First-principles data

GAM gives CrFeNi6 in P4/mmm a DOS near E_F (about ±0.4 eV) of 1.108 states/eV per atom, a spin polarization ratio near the Fermi energy of 2.73 % and a highest spin moment of any atom of 3.090 μ_B.

DFT-PBEsol predicts that Al2InNi5 in Cmmm, #65 has a DOS near E_F (about ±0.4 eV) of 0.459 states/eV per atom and an energy relative to the composition-weighted average of Ni5Al3 and Ni5In3 in their Cmmm forms of 36.71 meV/atom.

DFT-r2SCAN predicts that a neutral Pt-on-Co antisite in CoPt4 in I4/mmm, #139 (25-atom supercell) has a DOS near E_F (about ±0.4 eV) of 1.088 states/eV per atom, a spin polarization ratio near the Fermi energy of -20.28 % and a highest spin moment of any atom of 2.247 μ_B.

DFT-HSE06 gives a substitutional Pt impurity at the Cu site in Heusler AlCu2Ti (1 of 16 replaced) a DOS near E_F (about ±0.4 eV) of 0.278 states/eV per atom.

DFT-PBEsol gives TiV5Pd3 in Fmm2 a DOS near E_F (about ±0.4 eV) of 1.449 states/eV per atom and an energy relative to the composition-weighted average of Ti2Pd and V2Pd in their I4/mmm forms of 9.129 meV/atom.

MS-B86bl predicts that Pd2In in Pnma has a DOS near E_F (about ±0.4 eV) of 0.410 states/eV per atom.

r2SCAN+SOC predicts that a substitutional Pb impurity at the Al site in Cr3Si-type AlMo3 (1 of 8 replaced) has a DOS near E_F (about ±0.4 eV) of 0.452 states/eV per atom.

DFT-HSE06 predicts that a neutral La vacancy defect (site 4 of 5) in AlLa14Y in P4/mmm, #123 (32-atom supercell) has a DOS near E_F (about ±0.4 eV) of 1.210 states/eV per atom.

DFT-PBEsol predicts that HfSb2 (hafnium diantimonide) in P4/nmm, #129 (remark: doubtful) has a DOS near E_F (about ±0.4 eV) of 0.352 states/eV per atom.

HSE12s predicts that a neutral S vacancy defect (next to 1 Ag and 3 Ni) in AgNi6S8 in R-3, #148 (30-atom supercell) has a DOS near E_F (about ±0.4 eV) of 0.316 states/eV per atom.

HSE12s gives 6R-tantalum diselenide a DOS near E_F (about ±0.4 eV) of 0.473 states/eV per atom.

DFT (LDA) predicts that PtTe in R-3m has a DOS near E_F (about ±0.4 eV) of 0.447 states/eV per atom.

DFT-HSE06 predicts that Co2TaTi in P4/mmm, #123 has a DOS near E_F (about ±0.4 eV) of 0.316 states/eV per atom.

EV93 predicts that a neutral Mo vacancy (next to 4 Ge, 8 Mo and 2 Ti) in TiMo5Ge2 in P-4m2 (32-atom cell) has a DOS near E_F (about ±0.4 eV) of 0.578 states/eV per atom.

DFT (LDA) gives Bi substituting for Fe in Fe3Ge in Pm-3m (16.7% Bi) a DOS near E_F (about ±0.4 eV) of 1.042 states/eV per atom, a spin polarization ratio near the Fermi energy of -56.97 %, a total magnetization of the cell of 12.26 μ_B and a highest spin moment of any atom of 2.781 μ_B.

DFT-HSE06 predicts that a substitutional Ru impurity at the Co site (site 1 of 2) in Al4Co2CuNi in Pmm2, #25 (1 of 8 replaced) has a DOS near E_F (about ±0.4 eV) of 0.211 states/eV per atom.

DFT-r2SCAN predicts that Al4PtRh3 in P4/mmm, #123 has a DOS near E_F (about ±0.4 eV) of 0.293 states/eV per atom.

OFR2 predicts that Ba2CaFe2O9Ru in P-3m1, #164 has a DOS near E_F (about ±0.4 eV) of 0.372 states/eV per atom, a spin polarization ratio near the Fermi energy of 20.91 % and a highest spin moment of any atom of 3.117 μ_B.

AM05 predicts that a substitutional Fe impurity at the Pt site in L12 Cu3Pt (11.1% Fe substitution) has a DOS near E_F (about ±0.4 eV) of 0.507 states/eV per atom, a spin polarization ratio near the Fermi energy of -24.00 %, a total magnetization of the cell of 3.735 μ_B and a highest spin moment of any atom of 2.900 μ_B.

DFT-HSE06 gives C15 CeNi2 a DOS near E_F (about ±0.4 eV) of 1.108 states/eV per atom.

DFT-HSE06 gives a substitutional Cu impurity at the Si site (site 2 of 3) in Fe11Si5 in Pm-3m, #221 (1 of 10 replaced) a DOS near E_F (about ±0.4 eV) of 0.347 states/eV per atom, a spin polarization ratio near the Fermi energy of -33.18 %, a total magnetization of the cell of 57.18 μ_B and a highest spin moment of any atom of 3.070 μ_B.

DFT-PBEsol predicts that F6K3Zn in I4/m, #87 has a DOS near E_F (about ±0.4 eV) of 0.634 states/eV per atom.

DFT-HSE06 predicts that BaGePbSr in C2, #5 has a DOS near E_F (about ±0.4 eV) of 0.313 states/eV per atom.

DFT-r2SCAN predicts that a substitutional Ti impurity at the Ta site (site 2 of 2) in C5Ta4Zr in I4/mmm, #139 (1 of 20 replaced) has a DOS near E_F (about ±0.4 eV) of 0.286 states/eV per atom.